{"compound": "CaNi3", "space_group": "R-3m", "method": "r²SCAN", "3d orbital population per Ni atom (occupied states)": 8.9, "Ni 3d-band center vs. E_F (occupied states) [eV]": -1.81}
{"compound": "cubic rubidium sodium calcium bromide RbNa3Ca4Br12", "space_group": "Im-3, no. 204", "method": "r2SCAN+rVV10", "4p orbital population per Rb atom (occupied states)": 6.0, "mean energy of the filled rubidium 4p states measured from the valence band edge [eV]": -9.00, "4p orbital population per Br atom (occupied states)": 5.8, "mean energy of the filled bromine 4p states measured from the valence band edge [eV]": -0.97}
{"compound": "monoclinic intermetallic La3Zn2Al4", "space_group": "C2/m, no. 12", "method": "r²SCAN", "5d orbital population per La atom (occupied states)": 2.3, "La 5d-band center vs. E_F (occupied states) [eV]": -1.76, "4f orbital population per La atom (occupied states)": 0.1, "La 4f-band center vs. E_F (occupied states) [eV]": -1.25, "3d orbital population per Zn atom (occupied states)": 9.9, "Zn 3d-band center vs. E_F (occupied states) [eV]": -7.19}
{"compound": "monoclinic intermetallic LaRhAl11", "space_group": "C2/m, no. 12", "method": "r²SCAN", "5d orbital population per La atom (occupied states)": 2.4, "La 5d-band center vs. E_F (occupied states) [eV]": -2.75, "4f orbital population per La atom (occupied states)": 0.2, "La 4f-band center vs. E_F (occupied states) [eV]": -1.24, "4d orbital population per Rh atom (occupied states)": 8.5, "Rh 4d-band center vs. E_F (occupied states) [eV]": -3.54}
{"compound": "monoclinic C6H3KN2O4", "space_group": "Cc, no. 9", "method": "r2SCAN+rVV10", "3p orbital population per K atom (occupied states)": 6.0, "mean energy of the filled potassium 3p states measured from the valence band edge [eV]": -10.99, "2p orbital population per C atom (occupied states)": 2.3, "mean energy of the filled carbon 2p states measured from the valence band edge [eV]": -5.21, "2p orbital population per O atom (occupied states)": 4.7, "mean energy of the filled oxygen 2p states measured from the valence band edge [eV]": -3.02}
{"compound": "monoclinic C15H18ClNO4S", "space_group": "P21, no. 4", "method": "r2SCAN+rVV10", "2p orbital population per N atom (occupied states)": 3.5, "mean energy of the filled nitrogen 2p states measured from the valence band edge [eV]": -5.15, "3p orbital population per S atom (occupied states)": 4.0, "mean energy of the filled sulfur 3p states measured from the valence band edge [eV]": -2.07, "3p orbital population per Cl atom (occupied states)": 5.1, "mean energy of the filled chlorine 3p states measured from the valence band edge [eV]": -2.92}
{"compound": "tetragonal lanthanum palladium tin germanide La2Pd3Sn4Ge", "space_group": "P-4m2, no. 115", "method": "r²SCAN", "5s orbital population per Sn atom (occupied states)": 1.4, "Sn 5s-band center vs. E_F (occupied states) [eV]": -7.69, "5p orbital population per Sn atom (occupied states)": 2.7, "Sn 5p-band center vs. E_F (occupied states) [eV]": -3.11, "4s orbital population per Ge atom (occupied states)": 1.5, "Ge 4s-band center vs. E_F (occupied states) [eV]": -8.52}
{"compound": "orthorhombic manganese(II) orthosilicate", "space_group": "Pnma, no. 62", "method": "r2SCAN+U", "3d orbital population per Mn atom (occupied states)": 5.2, "mean energy of the filled manganese 3d states measured from the valence band edge [eV]": -2.44, "3p orbital population per Si atom (occupied states)": 0.9, "mean energy of the filled silicon 3p states measured from the valence band edge [eV]": -5.70, "2p orbital population per O atom (occupied states)": 5.2, "mean energy of the filled oxygen 2p states measured from the valence band edge [eV]": -4.22}
{"compound": "orthorhombic intermetallic MoCoIr2", "space_group": "Cmcm, no. 63", "method": "r²SCAN", "4d orbital population per Mo atom (occupied states)": 5.2, "Mo 4d-band center vs. E_F (occupied states) [eV]": -3.62, "3d orbital population per Co atom (occupied states)": 7.7, "Co 3d-band center vs. E_F (occupied states) [eV]": -2.67, "5d orbital population per Ir atom (occupied states)": 7.9, "Ir 5d-band center vs. E_F (occupied states) [eV]": -3.84}
{"compound": "triclinic dichromium pentoxide", "space_group": "P-1, no. 2", "method": "r2SCAN+U+rVV10", "3d orbital population per Cr atom (occupied states)": 3.9, "mean energy of the filled chromium 3d states measured from the valence band edge [eV]": -4.60, "2p orbital population per O atom (occupied states)": 4.6, "mean energy of the filled oxygen 2p states measured from the valence band edge [eV]": -4.06}
{"compound": "orthorhombic intermetallic Ba3Mg9Zn2", "space_group": "Immm, no. 71", "method": "r²SCAN", "5p orbital population per Ba atom (occupied states)": 6.0, "Ba 5p-band center vs. E_F (occupied states) [eV]": -14.08, "3d orbital population per Zn atom (occupied states)": 10, "Zn 3d-band center vs. E_F (occupied states) [eV]": -7.18}
{"compound": "hexagonal cesium rubidium potassium antimonide CsRb4KSb2", "space_group": "P-6m2, no. 187", "method": "r2SCAN+rVV10", "5p orbital population per Cs atom (occupied states)": 6.0, "mean energy of the filled cesium 5p states measured from the valence band edge [eV]": -9.64, "4p orbital population per Rb atom (occupied states)": 6.0, "mean energy of the filled rubidium 4p states measured from the valence band edge [eV]": -12.59, "3p orbital population per K atom (occupied states)": 6.0, "mean energy of the filled potassium 3p states measured from the valence band edge [eV]": -15.23}
{"compound": "tetragonal intermetallic Nb5Ga2Al", "space_group": "I4/mcm, no. 140", "method": "r²SCAN", "3p orbital population per Al atom (occupied states)": 2.2, "Al 3p-band center vs. E_F (occupied states) [eV]": -2.21}
{"compound": "hexagonal intermetallic LuFe6Sn6", "space_group": "P6/mmm, no. 191", "method": "r²SCAN", "5d orbital population per Lu atom (occupied states)": 2.6, "Lu 5d-band center vs. E_F (occupied states) [eV]": -3.10, "4f orbital population per Lu atom (occupied states)": 14, "Lu 4f-band center vs. E_F (occupied states) [eV]": -5.40, "3d orbital population per Fe atom (occupied states)": 6.8, "Fe 3d-band center vs. E_F (occupied states) [eV]": -2.92}
{"compound": "tetragonal intermetallic ScAuAl2", "space_group": "P4/mmm, no. 123", "method": "r²SCAN", "3d orbital population per Sc atom (occupied states)": 2.1, "Sc 3d-band center vs. E_F (occupied states) [eV]": -1.99, "5d orbital population per Au atom (occupied states)": 9.5, "Au 5d-band center vs. E_F (occupied states) [eV]": -5.38, "3p orbital population per Al atom (occupied states)": 2.3, "Al 3p-band center vs. E_F (occupied states) [eV]": -3.38}
{"compound": "Na3Sr3Bi2Sb", "space_group": "P-62m", "method": "r2SCAN+rVV10", "5p orbital population per Sb atom (occupied states)": 4.8, "mean energy of the filled antimony 5p states measured from the valence band edge [eV]": -1.27}
{"compound": "monoclinic barium calcium tungstate", "space_group": "C2/m, no. 12", "method": "r²SCAN", "5p orbital population per Ba atom (occupied states)": 5.9, "mean energy of the filled barium 5p states measured from the valence band edge [eV]": -10.63, "5d orbital population per W atom (occupied states)": 3.1, "mean energy of the filled tungsten 5d states measured from the valence band edge [eV]": -3.77, "2p orbital population per O atom (occupied states)": 5.1, "mean energy of the filled oxygen 2p states measured from the valence band edge [eV]": -1.75}
{"compound": "CoNi2Pt8", "space_group": "C2/m", "method": "r²SCAN", "3d orbital population per Co atom (occupied states)": 7.6, "Co 3d-band center vs. E_F (occupied states) [eV]": -2.75, "3d orbital population per Ni atom (occupied states)": 8.7, "Ni 3d-band center vs. E_F (occupied states) [eV]": -2.15, "5d orbital population per Pt atom (occupied states)": 9.0, "Pt 5d-band center vs. E_F (occupied states) [eV]": -3.58}
{"compound": "Li4Au2CdAl", "space_group": "P-4m2", "method": "r²SCAN", "5d orbital population per Au atom (occupied states)": 9.7, "Au 5d-band center vs. E_F (occupied states) [eV]": -4.93, "4d orbital population per Cd atom (occupied states)": 10, "Cd 4d-band center vs. E_F (occupied states) [eV]": -9.09, "3p orbital population per Al atom (occupied states)": 2.9, "Al 3p-band center vs. E_F (occupied states) [eV]": -2.67}
{"compound": "Sr8MgPt2", "space_group": "C2/m", "method": "r²SCAN", "5d orbital population per Pt atom (occupied states)": 9.6, "Pt 5d-band center vs. E_F (occupied states) [eV]": -2.89}
{"compound": "Y8Ge5P", "space_group": "I-4", "method": "r²SCAN", "3p orbital population per P atom (occupied states)": 4.0, "P 3p-band center vs. E_F (occupied states) [eV]": -3.48}
{"compound": "orthorhombic intermetallic Ni5Pt6Sn", "space_group": "Immm, no. 71", "method": "r²SCAN", "3d orbital population per Ni atom (occupied states)": 8.7, "Ni 3d-band center vs. E_F (occupied states) [eV]": -1.99, "5d orbital population per Pt atom (occupied states)": 9.0, "Pt 5d-band center vs. E_F (occupied states) [eV]": -3.70, "5s orbital population per Sn atom (occupied states)": 1.4, "Sn 5s-band center vs. E_F (occupied states) [eV]": -8.82}
{"compound": "tetragonal lanthanum yttrium arsenide La2YAs2", "space_group": "P4/mbm, no. 127", "method": "r2SCAN+rVV10", "5d orbital population per La atom (occupied states)": 2.2, "4f orbital population per La atom (occupied states)": 0.2, "La 4f-band center vs. E_F (occupied states) [eV]": -2.08, "4d orbital population per Y atom (occupied states)": 1.8, "Y 4d-band center vs. E_F (occupied states) [eV]": -1.97, "4s orbital population per As atom (occupied states)": 1.5}
{"compound": "MgGaO(BO3)", "space_group": "Pnma", "method": "r²SCAN", "4s orbital population per Ga atom (occupied states)": 0.5, "mean energy of the filled gallium 4s states measured from the valence band edge [eV]": -6.14, "4p orbital population per Ga atom (occupied states)": 0.7, "mean energy of the filled gallium 4p states measured from the valence band edge [eV]": -4.25, "2p orbital population per B atom (occupied states)": 1.0, "mean energy of the filled boron 2p states measured from the valence band edge [eV]": -4.94}